Computed values

cubic perovskite MoO3Pb [No. 221] was studied in r2SCAN+rVV10, where its density of states within about 0.4 eV of the Fermi energy equals 0.443 states/eV per atom. Within revTPSS, PdPtSTe3 [No. 8] is found to have a density of states within about 0.4 eV of the Fermi energy of 0.443 states/eV per atom. Within PBEsol, HfNb2Au9 [P-3m1] (on the lattice of Nb2VAu9) (remark: doubtful: two programs disagree under PBEsol) is found to have a density of states within about 0.4 eV of the Fermi energy of 1.369 states/eV per atom. WF5 [C2/c] (+2.4% biaxial strain in the (001) plane) was studied in r2SCAN+rVV10, where its density of states within about 0.4 eV of the Fermi energy equals 0.543 states/eV per atom, its E_strained − E_unstrained equals 1.713 meV atom⁻¹ and its average in-plane stress (tensile positive) equals 0.799 GPa. Within OFR2, CoGe2 [No. 64] (+1.5% (001) biaxial strain, out-of-plane dimension fixed) is found to have a density of states within about 0.4 eV of the Fermi energy of 0.469 states/eV per atom. In3Al3N2Sb4 [P3m1] was studied in r2SCAN+SOC, where its density of states within about 0.4 eV of the Fermi energy equals 0.186 states/eV per atom. Al2Se6Sr3 [No. 139] was studied in WC, where its density of states within about 0.4 eV of the Fermi energy equals 0.124 states/eV per atom. Co2SiSn3 [No. 224] was studied in r2SCAN, where its density of states within about 0.4 eV of the Fermi energy equals 0.479 states/eV per atom.